Simulation summary

## an As dangling bond (backed by two Ga) near the interface of Al2O3 on As-terminated GaAs(001), 0.7 Å into the GaAs from interface 1, the upper As-terminated (001) face of GaAs against Al2O3, total charge 0, reaction: As-H + H′2 → As-H′ + HH′
DFT (r2SCAN) results
remark: one path at one site in one model; an end point may not be fully relaxed; more than one step, with one saddle converged; the path dips below its end; not checked against measurements
E<sub>a</sub>,rev: 1.11 eV

## fluorinated (-111)-oriented slab of monoclinic HfO<sub>2</sub> with 18.3 × 10¹⁴ fluorine atoms per cm², etch step *HfF4 + *O + HF(g) + HF(g) → *HfF4-F + *O-H + HF(g) (HF splitting its H-F bond over HfF4 and O, with a second HF as the proton's relay), Hf site with initial d(Hf–O) = 1.96, 1.98, 2.22 Å and d(Hf–F) = 2.01, 2.05, 2.14, 2.34 Å, 1.31 nm² supercell
HSE06-D3(BJ)//r²SCAN+rVV10 results
remark: not checked against measurements; the product is barely a minimum; the surface is metastable, as it has a lower form
transition-state energy relative to the adsorbed products: 0.03 eV

## Si dangling bond back-bonded to two Si and one O near the HfSiO<sub>4</sub>/Si(001) interface, 0.6 Å into the Si from interface 2, the lower (001) face of Si against HfSiO4, total charge +1, reaction: Si-H → bare Si + H in a nearby bond
hybrid DFT (HSE06) results
remark: one path at one site in one model; the products have a lower arrangement; this method missed its lab check
E<sub>a</sub>,rev: 0.47 eV

## fluorine-passivated wurtzite ZnO(10-10) with 11.9 fluorine atoms per nm², ligand transfer F* + SiF3Cl → Cl* + SiF4, which hands Cl to a top Zn atom (originally bonded to 4 F and 1 O), 1.34 nm² supercell
ωB97M-V//r²SCAN+rVV10 results
remark: r2SCAN+rVV10 missed its lab check on barriers; a higher saddle may lie on the way; other bonds change too; the saddle covers only a later part of the step; the saddle covers only part of the step; the saddle may be that of another motion; the surface is metastable, as it has a lower form
E<sub>a</sub>,rev (from an intermediate): 1.05 eV

## a Si dangling bond (backed by two Si and one O) near the interface of SiO2 on Si(001) (model 3), 0.7 Å into the Si from interface 2, total charge 0, reaction: Si-H + H′2 → Si-H′ + HH′
hybrid DFT (HSE06) results
remark: one path at one site in one model; the products have a lower arrangement; this method missed its lab check
E<sub>a</sub>,rev: 1.41 eV
reaction energy: 0.03 eV

## bare siloxane-reconstructed α-quartz SiO<sub>2</sub>(0001), etch step (*O)2SiF2 + HF(g) + NH3(g) → (*O)SiF3 + *OH + NH3(g) (HF breaking the Si-O back bond, with NH3 as the proton's relay; once the site has reacted with 2 HF), cell area 1.44 nm²
rev-vdW-DF2//r²SCAN+rVV10 results
remark: r2SCAN+rVV10 missed its lab check on barriers; a barrierless path may exist; a higher saddle may lie on the way; the saddle covers only a later part of the step; the saddle covers only part of the step
backward activation energy E<sub>a</sub>,b (adsorbed products as reference): 0.08 eV

## NH<sub>2</sub>/NH-terminated β-Si<sub>3</sub>N<sub>4</sub>(0001) (6.0 NH<sub>2</sub>/nm², 6.0 NH/nm²), etch step (*N)2(*NH)Ti(NH2) + HF(g) → (*N)2(*NH)TiF + NH3(g) (HF replacing NH2; Ti in place of the reacting Si atom), cell area 1.50 nm²
r²SCAN+rVV10 results
remark: this method missed its lab check on barriers; a higher saddle may lie on the way; the saddle covers only a later part of the step; the saddle covers only part of the step
backward activation energy E<sub>a</sub>,b (adsorbed products as reference): 0.20 eV

## hydrogen-terminated silicon (111) with one Si-H bond per top-layer atom, etch step (*Si)SiBr3 + HBr(g) → *SiH + SiBr4(g) (HBr breaking the last Si-Si back bond; once the site has reacted with 2 HBr), cell area 1.15 nm²
r²SCAN+rVV10 results
remark: this method missed its lab check on barriers; may include the relief of strain in an etched pit
backward activation energy E<sub>a</sub>,b (adsorbed products as reference): 2.80 eV